According to optB86b-vdW on r2SCAN geometries, dissolved Al in molybdenum phosphide (MoP) (space group No. 187) (chemical-potential range limited by precipitation of the pure elements or by vacancies forming spontaneously, without other compounds as competing phases) (remark: the same calculation in r2SCAN missed its lab check; this route is in doubt) has a Q (V_Mo mechanism, equilibrium, Mo-rich, from the most stable site) of 7.83 eV and an equilibrium activation energy Q for diffusion via Mo vacancies in the P-rich limit, measured from its lowest-energy site of 4.50 eV.
At the optB86b-vdW on r2SCAN geometries level, dissolved W in dimolybdenum nitride (Mo$_2$N) (space group No. 141) (chemical-potential range limited by precipitation of the pure elements or by vacancies forming spontaneously, without other compounds as competing phases) (remark: the same calculation in r2SCAN missed its lab check; the host's order may not be its lowest; the perfect host can distort, which makes this less sure; may not be converged with the cell's size; this route is in doubt) shows a Q (V_Mo mechanism, equilibrium, Mo-rich, from the most stable site) of 3.19 eV and an equilibrium activation energy Q for diffusion via Mo vacancies in the N-rich limit, measured from its lowest-energy site of 2.94 eV.